First-principles data

## elpasolite dipotassium sodium hexafluoroaluminate, under biaxial strain of +1.5% in the (111) plane
PBEsol results
electron effective mass m*: 0.54 m0

## GaIn2BN4 [Pm]
r2SCAN results
electron effective mass m*: 0.14 m0